Simulation summary

IrRhCdAl [F$\bar{4}$3m, No. 216] / PBEsol+DMFT / largest local d moment surviving at long times in the paramagnet 0.043 μB / maximum instantaneous local moment of a d shell 1.114 μB / mass enhancement m*/m 1.060